MACE-MPA-0 (machine-learned potential) run on MgPb₂SnTe₄ [P2/m, #10] (remark: without LO-TO splitting) finished: top optical phonon = 159 cm-1
r²SCAN run on ZrGe₂Si₃N₈ [Cc, #9] (remark: without LO-TO splitting) finished: top optical phonon = 1024 cm-1
PET-OMat-S+D3(BJ) (machine-learned potential) run on Sb₄Te₂S [R3̄m, #166] (remark: doubtful: it relaxed to a cell whose proportions differ from the given one's by over 8%; without LO-TO splitting) finished: top optical phonon = 183 cm-1
PET-OMat-S (machine-learned potential) run on RuNi₃Si₂ [P6̄m2, #187] (remark: without LO-TO splitting) finished: top optical phonon = 419 cm-1
MACE-MPA-0 (machine-learned potential) run on Ag₂Te₃ [Fdd2, #43] (remark: without LO-TO splitting) finished: top optical phonon = 150 cm-1
BEEF-vdW run on BiInOS₂ [P4/nmm, #129] (remark: without LO-TO splitting) finished: top optical phonon = 452 cm-1
GGA-PBEsol run on K2ZnH4 [I4/mmm] (remark: without LO-TO splitting) finished: top optical phonon = 1052 cm-1
PET-OMat-S (machine-learned potential) run on La₂N₃ [P3̄m1, #164] (remark: without LO-TO splitting) finished: top optical phonon = 344 cm-1
r2SCAN+D3(BJ) run on C₁₂H₉NOS₂ [P2₁/c, #14], at p = 1 GPa (remark: without LO-TO splitting) finished: top optical phonon = 3286 cm-1
PET-OMat-S (machine-learned potential) run on Fe₂Co₇ [P6̄2m, #189] (remark: without LO-TO splitting) finished: top optical phonon = 284 cm-1
r²SCAN run on KSeO₄ [P1̄, #2] (remark: without LO-TO splitting) finished: top optical phonon = 954 cm-1
PET-OMat-S (machine-learned potential) run on ordered Al₂In₀.₅Ga₀.₅N [P6̄m2, #187] (remark: without LO-TO splitting) finished: top optical phonon = 468 cm-1
PET-OMat-S (machine-learned potential) run on MgCd₂SSe₂ [Cmc2₁, #36] (remark: without LO-TO splitting) finished: top optical phonon = 326 cm-1
GGA-PBEsol run on Ba₄Pd₄Li₃AuZn₄ [R3m, #160] (remark: without LO-TO splitting) finished: top optical phonon = 357 cm-1
DFT-LDA run on RuPtAl₂ [P4/mmm, #123] (remark: without LO-TO splitting) finished: top optical phonon = 343 cm-1
GGA-PBEsol run on ZrRuFeSn [F-43m] (remark: without LO-TO splitting) finished: top optical phonon = 225 cm-1